We ran DD-PBE0 + transition-state theory with r2SCAN prefactors on interstitial H in amorphous In-Zn oxide (In:Zn = 2:1) (168-atom sample no. 5) (remark: a learned potential made the glass; the activation energy is too high, to judge by measurements) and found that its log10 of the defect's diffusivity in cm²/s (charge +1, at 100 °C) is -19.4, its log10 of the defect's diffusivity in cm²/s (charge +1, at 200 °C) is -15.5, its log10 of the defect's diffusivity in cm²/s (charge +1, at 300 °C) is -13.0 and its log10 of the defect's diffusivity in cm²/s (charge +1, at 400 °C) is -11.2. We ran optB88-vdW//rev-vdW-DF2 on HCl on Rh(111) (remark: the same calculation in rev-vdW-DF2 missed its lab check) and found that its adsorption energy (negative if bound) is -0.34 eV. We ran ωB97M-V//ωB97X-D3(BJ) on the gas-phase dissociation AlH3(NHMe2)⁺ → AlH2(NHMe2)⁺ + H (remark: not checked against measurements) and found that its dissociation energy at 0 K is 0.31 eV. When polar orthorhombic (Pca21) Hf0.5Zr0.5O2 with Yb on 18.8% of the cation sites and compensating vacancies on 4.69% of the O sites (0 GPa, one Hf13Zr13Yb6O61 quasirandom supercell, spatially uniform +P to −P switching, tetragonal pathway) is calculated with r2SCAN+rVV10 (remark: not checked against measurements; the polar phase is strongly distorted; the tetragonal structure is distorted; the reversed state isn't stable), the barrier to reach the tetragonal phase is 14.1 meV per formula unit. When an N atom (bonded to 3 Si at 1.71 to 1.74 Å; 1.7 Å from the defect's centre; 0.4 Å into the amorphous Si3N4 from the interface) at a Si dangling bond (backed by three N) (charge +1; 2.0 Å into the amorphous Si3N4 from the interface) in a stack of Si3N4 with an overlayer of SiO2 (model 2) is calculated with PBEsol ΔSCF on HSE06 geometries (remark: atoms' shifts narrowly missed their lab check; one small model of the interface), the core-level N 1s binding-energy shift (relative to the same atom without the defect) is 1.14 eV, the initial-state part of the N 1s shift (relative to the same atom without the defect) is 1.11 eV and the final-state (screening) part of the N 1s shift (relative to the same atom without the defect) is 0.03 eV. When an O atom (bonded to 3 In; 2.70 Å from the defect) at an O vacancy (charge 0; the missing O was bonded to 3 In and 1 Ga; nearest metals In at 1.5 Å, Ga at 1.8 Å, In at 2.6 Å, In at 2.7 Å and Ga at 3.2 Å) in low-density a-InGaZnO4 model with ρ = 5.53 g·cm⁻³ is calculated with r²SCAN (remark: such values missed their lab check; a learned potential made the glass; includes a lasting rearrangement of the glass), the quadrupole coupling C_Q of ¹⁷O is 2.92 MHz and the field-gradient asymmetry η is 0.72. We ran GGA-PBEsol on rutile TiO2 with 1 Ba for Ti and 2 interstitial H in 8 formula units (lowest arrangement found, stress-free, space group Cm, the ideal rutile cell's axes a ≤ b) (remark: not checked against measurements; the rutile cell is partly reconstructed) and found that its lattice constant a is 4.941 Å, its lattice constant b is 5.188 Å, its lattice constant c is 2.979 Å, its volume per formula unit is 37.34 Å³ and its largest deviation of a cell angle from 90° is 12.1 degrees. We ran transition-state theory on optB88-vdW//r2SCAN+rVV10 on the reaction MoCl5 → MoCl5* (between the inhibitors) at a full inhibitor layer of acetic acid (bound by AcOH → C2H3O2* + ½ H2; 6.8 per nm²), less one molecule per cell, on clean cobalt (0001) surface (at a gas pressure of 10 Pa, in a 1.47 nm² simulation cell) (remark: not checked against measurements; from a constrained structure, not a true saddle; the adsorbed precursor is ionized, so this holds only at about one per cell; the inhibitors move aside, over an unknown barrier; the top may be a constrained point on the way into the layer; with estimated vibrations) and found that its Arrhenius activation energy of the reaction from the adsorbed state (400 °C) is 0.24 eV, its log10 of the rate constant of the reaction from the adsorbed state in s⁻¹ (400 °C) is 10.4 and its log10 of the forward rate per site in s⁻¹, ignoring the reverse reaction (400 °C) is 4.1. When the dissociation of adsorbed H2O to adsorbed OH and H on Sc/Si-terminated ScSi(010) (unit cell with c < a < b) is calculated with r2SCAN+rVV10//rev-vdW-DF2 (remark: the same calculation in rev-vdW-DF2 missed its lab check), the activation barrier from the adsorbed reactant is 0.57 eV and the energy of the transition state relative to the gas-phase reactant is -0.36 eV. When a Zn atom (bonded to 4 O; to 3 O without the defect; 3.60 Å from the defect) at interstitial H (charge -1; as H on metal; nearest metals Ga at 1.6 Å, Zn at 2.1 Å, Zn at 3.0 Å, In at 3.2 Å and Zn at 3.3 Å) in amorphous phase of In-Ga-Zn-O with 1:1:2 cation stoichiometry is calculated with r²SCAN (remark: such values missed their lab check; a learned potential made the glass; usually not the lowest form at this charge; includes a lasting rearrangement of the glass; the sign means little, as η is near 1), the quadrupole coupling C_Q of ⁶⁷Zn is 22.4 MHz and the field-gradient asymmetry η is 0.95. When the gas-phase ScCl3···SiH(CH3)3 adduct formed prior to ligand exchange to ScHCl2 and SiCl(CH3)3 (2S+1 = 1) is calculated with ωB97X-D3(BJ), the entropy at 298 K and 1 bar relative to the separated reactants is -140.1 J/(mol K), the Sc-Si distance (additional bond between the two reactants) is 3.24 Å, the Sc-Si Mayer bond order (additional bond between the two reactants) is 0.17 and the total Hirshfeld charge on the first reactant's atoms is -0.24 e. When an O atom (bonded to 2 In and 1 Ga at 1.84 to 2.15 Å) in amorphous phase of In-Ga-Zn-O with 2:2:1 cation stoichiometry (pristine structure from quench run 4) is calculated with r2SCAN with semicore states (remark: such values missed their lab check; a learned potential made the glass), the quadrupole coupling C_Q of ¹⁷O is 4.82 MHz. When surface-bound SiI3N(CH3)2 on silicon-terminated TaSi2(10-12) is calculated with detailed balance with unit sticking on r2SCAN+rVV10//rev-vdW-DF2 (remark: the same calculation in rev-vdW-DF2 missed its lab check on binding energies), the log10 of the desorption rate constant in s⁻¹ (200 °C) is 9.5, the log10 of the desorption rate constant in s⁻¹ (300 °C) is 11.0 and the log10 of the desorption rate constant in s⁻¹ (400 °C) is 12.1. When gaseous AsS2 (name: arsenic disulfide) is calculated with ωB97X-D3(BJ), the As-S distance (center to ligand) is 2.023 Å and the S-As-S angle is 128 degrees. We ran scalar-relativistic ωB97M-V on a two-atom system of uncharged Cr and Ta in free space (lowest electronic state found, head-on collision, vs. center-of-mass energy) (remark: not checked against measurements; lacks spin-orbit coupling, which matters here) and found that its distance of closest approach (at 1 eV) is 1.712 Å, its distance of closest approach (at 3 eV) is 1.601 Å, its distance of closest approach (at 10 eV) is 1.425 Å, its distance of closest approach (at 30 eV) is 1.250 Å and its distance of closest approach (at 100 eV) is 1.034 Å. When an O atom (bonded to 4 In at 2.14 to 2.26 Å) in amorphous phase of In-Ga-Zn-O with 5:1:3 cation stoichiometry (pristine structure from quench run 2) is calculated with r²SCAN (remark: such values missed their lab check; a learned potential made the glass), the quadrupole coupling C_Q of ¹⁷O is -2.63 MHz and the field-gradient asymmetry η is 0.39. We ran RPBE ΔSCF on r2SCAN+rVV10 geometries on an F atom (bonded to Si; F-Si 1.57 Å; one of 2 alike) of intact adsorbed SiF4 on Mo(110), with half a layer of O in threefold hollows (2×1) (coverage 0.89 per nm²) (remark: its lab check passed, but had no case like this; partly dissociated, with a bond stretched by over 18%; at best metastable, as a reacted form is lower) and found that its core-level F 1s binding energy (from the Fermi level, calibrated to one measured line) is 686.13 eV. We ran dielectric-dependent r2SCAN hybrid on r2SCAN geometries on titanium interstitial at the Lomer edge dislocation in Si (Fd-3m) (Burgers vector 1/2⟨110⟩, line along ⟨110⟩, glide plane (001), core structure: 5/7 ring, one defect per 15.4 Å of line) (remark: the same calculation in r2SCAN missed its lab check; the clean core has a lower form, which was corrected for; the crystal between the cell's cores is strongly sheared) and found that its binding energy to the dislocation (positive if they attract, charge +1) is 0.25 eV. When the conversion of adsorbed CH3CH and adsorbed oxygen into adsorbed CH3C and adsorbed OH on W(110) is calculated with optB88-vdW//rev-vdW-DF2 (remark: not checked against measurements), the reaction energy (each species adsorbed separately) is 0.31 eV. When Ti-doped m-ZrO2 (P21/c), 12.5 cat% Ti (film constrained in plane to the (001) net of the polar phase, biaxially strained by 0%, own lowest-energy orientation, alloy modeled by one Zr28Ti4O64 SQS) is calculated with r2SCAN+rVV10 (remark: not checked against measurements), the mean static permittivity (at fixed strain) is 22.8, the static permittivity normal to the film (at fixed strain, with its long axis along the film's normal and its twofold axis in the film's plane) is 17.9, the mean optical permittivity is 5.15, the lowest principal static permittivity (at fixed strain) is 17.3, the middle principal static permittivity (at fixed strain) is 24.9 and the highest principal static permittivity (at fixed strain) is 26.1. We ran rev-vdW-DF2 on the band of the C-H stretch of CH3 bonded to N (the 3rd highest in wavenumber of 3 such; one mode per cell) at the reacting site after the step SiMe3(NMe2) → SiMe3* + NMe2* on clean monoclinic HfO2(-111) surface (cell area 1.3 nm²) (remark: not checked against measurements; the product may have lower forms) and found that its infrared intensity (per cell, field normal to the surface) is 8.2 km/mol. We ran HSE on tetragonal (P42/nmc) HfO2 co-doped with Y on 12.5% and Ti on 6.25% of the cation sites, with compensating vacancies on 3.12% of the O sites (no applied stress, one SQS realization with cell contents Hf26Y4Ti2O62) (remark: the same calculation in r2SCAN+rVV10 missed its lab check; the tetragonal cell is distorted, and is tetragonal only on average) and found that its mean static permittivity (at fixed strain) is 28.7, its lowest principal static permittivity (at fixed strain) is 25.2, its middle principal static permittivity (at fixed strain) is 28.3 and its highest principal static permittivity (at fixed strain) is 32.6. We ran PBEsol + defect scattering theory on a substitutional Re impurity at the Ru site in AlRu (Pm-3m) (remark: not checked against measurements; spin-orbit coupling would change it; it's magnetic in only some functionals) and found that its residual resistivity in the dilute limit is 2.55 μΩ cm per at.%. We ran r2SCAN on HSE06 geometries on a native O interstitial paired with a substitutional C impurity at the Al site in α-Al2O3 (charge 0, spin 1/2, about C1 symmetry, nucleus: Al with 6 O at 1.82 to 2.05 Å, 1.82 Å from the atom with the most spin) (remark: this charge is never the stable one) and found that its quadrupole coupling eQVzz/h of ²⁷Al is -3.59 MHz and its net spin on the atom (in its Voronoi cell) is -0.003 electrons. When chlorine-doped 2H-WS2 (P63/mmc) at a doping level of 7.7×10²⁰ atoms/cm³ (2.08% S-site substitution) (ordered uncharged dopants in a bulk layered crystal, r2SCAN+rVV10-optimized lattice of the undoped material, spin-orbit effects ignored) is calculated with r2SCAN on r2SCAN+rVV10 geometries (remark: the same calculation in HSE06 missed its lab check), the optical effective mass along c (undoped host with as many electrons in rigid bands) is 0.586 m_e and the optical effective mass perpendicular to c (undoped host with as many electrons in rigid bands) is 0.642 m_e. We ran RPBE//rev-vdW-DF2 on SiHBr2 adsorbed on Si-terminated HfSi(210) (axes b < c < a) (remark: the same calculation in rev-vdW-DF2 missed its lab check; some starts fell apart, so it may be short-lived) and found that its formation energy (against HBr(g), SiH4(g) and H2(g)) is -2.31 eV. We ran r2SCAN+rVV10//rev-vdW-DF2 on the reaction CH3C(C)C(CH2)(CH3)O* → CH3C(C)C(CH)(CH3)O* + H* on Ru(0001) (remark: the same calculation in rev-vdW-DF2 missed its lab check) and found that its activation barrier from the adsorbed reactant is 0.63 eV. We ran rev-vdW-DF2 on the band of the antisymmetric Hf-N stretch of N bonded to two C and Hf (mixed with the rock of CH3 bonded to N; skeletal bend at N bonded to two C and Hf; one mode per cell) at the reacting site after the step O-H* + Hf(NEtMe)4 → O-Hf(NEtMe)3* + HNEtMe on Ge(100)-2×1 saturated with one OH and one H per dimer (OH groups aligned on one side of the row) (cell area 1.3 nm²) (remark: the product may have lower forms) and found that its harmonic wavenumber is 499 cm-1. We ran r2SCAN on r2SCAN+rVV10 geometries on an O atom (in ClMoO2; bonded to Mo, and to Y of the surface; one of 2 alike) of the adsorbed product of the step O-H* + MoO2Cl2 → O-MoO2Cl* + HCl on hydroxylated bixbyite Y2O3(111), with 3.1 bridging OH per nm² (coverage 0.52 per nm²) (remark: the product may have lower forms) and found that its Bader charge of O (ground state) is -0.97 e. We ran HSE06-D3(BJ)//r2SCAN+rVV10 on the ligand transfer F* + GaCl3 → Cl* + GaFCl2, which hands Cl to the added Al atom (originally bonded to 5 F) on α-AlF3(01-12) with a single AlF3 ad-unit (1.92 nm² surface cell) (remark: not checked against measurements) and found that its adsorption energy before reaction (negative if bound) is -1.88 eV, its reaction energy (from the separated reactants to the separated products) is 0.65 eV, its reaction energy (from the separated reactants to the adsorbed products, before desorption) is -0.88 eV and its desorption energy of the gaseous product is 1.53 eV. We ran GGA-PBEsol on Si at the coincidence-site-lattice interface Cu(111)/bcc Ta(110) (Γ = 1/0.78 atoms/nm², 14:10 interface supercell, twisted by 10.2°, Ta lattice strained 3.1% and -2.7%) (remark: not checked against measurements; an idealized interface, with no sites tried inside the Ta) and found that its segregation energy from a substitutional site in bulk Cu (negative if bound) (most stable site) is -0.33 eV. When a freestanding 0.75-nm-thick (101)-oriented thin film of Al2Cu (I4/mcm) (12 atomic planes, both surfaces ending in Al 0.34 Å above the adjacent Cu plane as cut, ordered H overlayer adsorbed on the upper surface at a coverage of 4.3 atoms nm⁻²) is calculated with RPBE on rescaled r2SCAN geometries (remark: this method missed its lab check on elements' work functions), the work function (mean of the top and bottom faces) is 4.33 eV.